formula & system & theory & remark & ΔBE (Ti 2p, same atom, with defect minus without) [eV] \\
\hline
TiN(001)/a-Al2O3/TiN(001) (+5.2 O/nm²) & Ti atom (bonded to 5 N at 1.94 to 2.14 Å and 1 O at 2.17 Å; bonded to the added O; 2.2 Å into the electrode from the electrode's other outer plane) at O on N's site (4.3 Å into the electrode from the electrode's outer plane) in a stack & r2SCAN ΔSCF & atoms' shifts narrowly missed their lab check; one small model of the interface; the stack has a lower, rebuilt form & 0.11 \\